- Fe6ZrGe6 [P6/mmm], V_Ge^{×} (site 2 of 3), 39-atom cell: optPBE-vdW (remark: not the ground state) DOS within ~0.4 eV of E_F 0.937 states/eV per atom, spin polarization ratio near the Fermi energy -33.61 %, M_tot per cell 25.88 μB, maximum site-projected spin moment 1.569 μB
- In3Au4Sb3Bi2 [Cm], V_Au^{×} (next to 3 Bi and 5 Sb), 36-atom cell: TM DOS within ~0.4 eV of E_F 0.404 states/eV per atom
- GaV4MgC2 [P-6m2]: r2SCAN+SOC DOS within ~0.4 eV of E_F 0.597 states/eV per atom
- AlGaYLa [F-43m], V_Al^{×}, 32-atom cell: GGA-PBEsol DOS within ~0.4 eV of E_F 0.608 states/eV per atom